Calculations on SnY2SbTe2 (space group #115) with DFT (r2SCAN) yield a r2SCAN resistivity of a square wire of width 8 nm at 300 K of 56.2 uOhm cm. With DFT (r2SCAN), we obtain for V3B3C (space group Cmcm) a volume per atom of 8.5 Å³/atom. Calculations on MoLi2F5 (space group #12) with DFT (r2SCAN) yield an enthalpy of formation of -2.84 eV atom⁻¹. With r2SCAN, for one domain at 0 K, we obtain for MgLiH3 (space group #33) an absolute c-axis piezoelectric strain coefficient d33 of 4.3 pC/N. With DFT (r2SCAN), we obtain for Cd2CaAs2 (space group #164) a r2SCAN electronic dielectric constant of 11.63. With DFT (r2SCAN), we obtain for Eu3Rh8B6 (space group Fmmm) an enthalpy of formation of -0.70 eV atom⁻¹. Calculations on CdSb2S4 (space group C2/m) with r2SCAN+D4 yield a calculated E_gap of 1.51 eV. With DFT (r2SCAN), we obtain for Zr2Pd (space group I4/mcm) a mass per unit volume of 7.93 g/cm3, a cohesive energy Ec of 5.64 eV atom⁻¹ and a density of states at the Fermi energy of 1.033 per eV per atom. In experiments on Zr2Pd (amorphous), the density is 7.84 g/cm³ (melt-spun metallic glass, nominal composition).